First-principles data

| Formula | System | Method | Remark | Result |
|---|---|---|---|---|
| W(110)-(2×1) with 0.5 ML of O in threefold hollow sites | Ru atom (in O2Ru; bonded to 2 O, and to 3 W of the surface) of reacted RuO4 (split into O2Ru (on W) and 2 × O (on W)), coverage 0.88 per nm² | PBEsol ΔSCF on r²SCAN+rVV10 geometries | its lab check passed, but had no case like this; its calibration, in a metal, may not carry over; other products may be lower; less sure for a transition metal in a compound | Ru 3d5/2 core-level binding energy (CLBE, Fermi-level reference, aligned to one measured peak) 279.13 eV |
| Ru(0001), with a full layer of H in fcc hollows | surface Ru atom (bonded to 2 H and 9 Ru, and to Si of the adsorbate; 0.1 Å above the adsorbate-free surface's top heavy atom; one of 2 alike) beside intact adsorbed SiF2, coverage 0.99 per nm² | PBEsol ΔSCF on r²SCAN+rVV10 geometries | its lab check passed, but had no case like this; a bond of the surface opens | Ru 3d5/2 core-level binding energy (CLBE, Fermi-level reference, aligned to one measured peak) 279.73 eV; ΔEB(Ru 3d5/2) relative to the substrate line -0.26 eV |
| clean InP(110) slab | Ru atom (bonded to 4 O) of intact adsorbed RuO4, coverage 0.68 per nm² | r²SCAN ΔSCF on r²SCAN+rVV10 geometries | its lab check passed, but had no case like this; partly dissociated, with a bond stretched by over 18%; its calibration, in a metal, may not carry over; at best metastable, as a reacted form is lower; less sure, as electrons probably drifted into a level that the hole pulls down; less sure for a transition metal in a compound | Ru 3d5/2 core-level binding energy (CLBE, from the surface's pre-adsorption vacuum level, aligned to one measured peak) 286.94 eV |